formula  symmetry  case  experiment  functional  remark  top zone-centre optical mode [cm^-1]
Sr2PbS3  P-3m1  -  -  DFT (r2SCAN)  without LO-TO splitting  259
yttrium gallium nitride Y2Ga3N5  Imm2  -  -  DFT-PBEsol  without LO-TO splitting  728
HgZnS2  Pna21  +1% biaxial strain in the (001) plane  -  Stillinger-Weber (force field)  without LO-TO splitting  440
Ba2SrSO6  Fm-3m  -  -  PET-OMAD-S (machine-learned potential)  without LO-TO splitting  733
Ba2Ag  I4/mcm  -  -  PET-OMat-S (machine-learned potential)  without LO-TO splitting  73
Nb-W compound NbW3  P4_2/mmc  -  -  DFT-PBEsol  without LO-TO splitting  291
titanium tin tantalum selenide TiSnTaSe6  P3m1  -  -  r²SCAN+D3(BJ)  without LO-TO splitting  301
Ru-Rh compound RuRh5  Cmmm  -  -  MACE-MPA-0 (machine-learned potential)  without LO-TO splitting  197
Co-Sn compound CoSn2  Fm-3m  -0.5% equibiaxial strain in (001)  -  DFT-PBEsol  without LO-TO splitting  188
gold zinc aluminum telluride AuZn2AlTe4  I-42m  -  -  PET-OMat-S (machine-learned potential)  without LO-TO splitting  299
barium iron bismuth oxide Ba3FeBi2O9  P-3m1  -  -  PET-OMat-S (machine-learned potential)  without LO-TO splitting  605
HgGa4P4Te  R3m  -  -  DFT-PBEsol  without LO-TO splitting  360
Sr-Ag-Ga compound Sr2AgGa3  P-6m2  -  -  SevenNet-0 (machine-learned potential)  without LO-TO splitting  169
beryllium cadmium mercury sulfide Be2CdHgS4  I-4  -  -  PET-OMat-S+D3(BJ) (machine-learned potential)  without LO-TO splitting  549
Pb3CdSTe3  R3m  -  -  DFT (r2SCAN)  without LO-TO splitting  189
TiPt2Se5Te  Cm  -  -  r²SCAN+D3(BJ)  without LO-TO splitting  306
Na2TlPO4  Imm2  -  -  DFT (r2SCAN)  without LO-TO splitting  1022
ε1-Cu3Ge  Pmmn  -0.75% biaxial strain in the (001) plane  -  DFT (r2SCAN)  without LO-TO splitting  248
scandium tungsten oxide ScWO4  Cmmm  lattice fixed to that of DyWO4  -  DFT (r2SCAN)  without LO-TO splitting  681
rutile SnO2  P42/mnm  +1.6% uniaxial strain along [110], other dimensions held  unstrained SnO2 (rutile, P42/mnm): highest zone-centre phonon 777 cm⁻¹ (single crystal, B2g mode)  rigid-ion Morse (force field)  without LO-TO splitting  836
ZrSSe  P2_1/m  +1.5% equibiaxial strain in (100)  -  optPBE-vdW  without LO-TO splitting  295
Fr2NaBiH2F4  I4/mmm  -  -  DFT-PBEsol  without LO-TO splitting  1177
Pt7Cu  Fm-3m  -  -  rev-vdW-DF2  without LO-TO splitting  208
Ga4PSb3  Amm2  -  -  DFT-PBEsol  without LO-TO splitting  311